Calculated properties

crystal, space group, system, method, remark, log10 of the boron solubility (atoms per host atom) at 100 °C
Ti2AlN, "P6_3/mmc, no. 194", "B(i), p(B2H6) = p(H2) = 1 bar, assuming no compound formation", r2SCAN meta-GGA, not checked against measurements, -4.7